Simulation summary

Compound; Case; Theory; Lowest Wiberg bond order from Fe to ammonia; Highest Wiberg bond order from Fe to ammonia
[Fe(NH3)6]²⁺ complex in water; octahedral, quintet; ωB97M-V/SMD//B3LYP-D4 with no outer waters; 0.17; 0.18